transition-state theory on rev-vdW-DF2//r²SCAN+rVV10 predicts that the reaction O-H* + HfI4 → O-HfI3* + HI at a full inhibitor layer of aniline (bound by aniline + OH* → C6H6N* + H2O; 4.2 per nm²) on amorphous HfO2 with 6.7 OH per nm² (1.19 nm² cell, gas at 10 Pa) (remark: not checked against measurements; a higher saddle may lie on the way; one patch of a glass that a learned potential made; with estimated vibrations) has a base-10 logarithm of the unimolecular rate constant from the adsorbed state in s⁻¹ at 250 °C of -14.0.
PBEsol + defect scattering theory gives off-center substitutional N at the Si site in Mo5Si3 (pentamolybdenum trisilicide) [I4/mcm] (the 4a Si site) (remark: not checked against measurements; another form has nearly the same energy) an average residual resistivity per at.% over crystal directions, dilute limit of 38.7 μΩ cm per at.%.